Computed values

r2SCAN+rVV10 run on wurtzite AlN alloyed with Ga and Gd at 4.17% and 4.17% of the cation sites, respectively, fully relaxed, single Al₄₄Ga₂Gd₂N₄₈ SQS finished: mean Born effective charge of N, ⊥ c = -2.58 e, average Born effective charge of N along the c axis = -2.72 e